Calculations on tetragonal CaRhGeSi$_{2}$ (I4mm) (on the lattice of SrRhGeSi2) with r2SCAN yield a resistivity at 300 K of 45.7 μΩ cm.